## P21/c LaTaO4(100) on Pm-3m SrTiO3(110)
r²SCAN+rVV10 results
ideal work of separation: 1.25 J/m^2
minimum interfacial distance: 2.38 Å
interfacial dipole energy: -0.31 eV

## P63/mmc BN(0001) on P4/nmm NaMgAs(001)
r²SCAN+rVV10 results
ideal work of separation: 0.28 J/m^2
minimum interfacial distance: 2.82 Å
interfacial dipole energy: -0.25 eV

## I4/mmm MoSi2(001) on Fm-3m NaI(100)
r²SCAN+rVV10 results
remark: this method failed a lab check: work of separation
ideal work of separation: 0.47 J/m^2

## trigonal Sb2Te (0001) on trigonal CaMg2As2 (0001)
r²SCAN+rVV10 results
remark: this method failed a lab check: work of separation
ideal work of separation: 0.56 J/m^2

## ZrO2 (210) (polar orthorhombic hafnia type)/In (101) interface
r²SCAN+rVV10 results
remark: this method failed a lab check: a work of adhesion's change between two substrates
ideal work of separation: 0.71 J/m^2
work of adhesion (limited to the metal's work of cohesion): 0.71 J/m^2
Young–Dupré contact angle: 68 deg

## rutile-type IrO2 (110) on wurtzite-stannite Cu2HgSiS4 (110)
r²SCAN+rVV10 results
remark: this method failed a lab check: work of separation
ideal work of separation: 0.96 J/m^2

## tetragonal Nb5Te4 (110) on hexagonal Ru (10-10)
r²SCAN+rVV10 results
ideal work of separation: 2.59 J/m^2
minimum interfacial distance: 2.47 Å
Φ(Nb5Te4) − Φ(Ru): -0.89 eV

## t-ZrO2 (101) on zircon-type TaBO4 (100)
r²SCAN+rVV10 results
ideal work of separation: 1.74 J/m^2
minimum interfacial distance: 1.89 Å
interfacial dipole energy: -1.17 eV

## trigonal SiO2 (10-10) on zinc-blende BN (110)
r²SCAN+rVV10 results
ideal work of separation: 2.05 J/m^2
minimum interfacial distance: 1.40 Å
interfacial dipole energy: 0.06 eV

## P-3m1 La2O3(0001) on R-3m RbLaSe2(0001)
r²SCAN+rVV10 results
ideal work of separation: 0.18 J/m^2
minimum interfacial distance: 2.98 Å
interfacial dipole energy: 0.31 eV

## rock salt-structured NaF (110)/Al (001) interface
r²SCAN+rVV10 results
remark: this method failed a lab check: a work of adhesion's change between two substrates
ideal work of separation: 0.53 J/m^2
work of adhesion (limited to the metal's work of cohesion): 0.53 J/m^2
Young–Dupré contact angle: 124 deg

## I4/mmm ZrH2(101) on P-3m1 CaMg2As2(0001)
r²SCAN+rVV10 results
remark: this method failed a lab check: work of separation
ideal work of separation: 0.91 J/m^2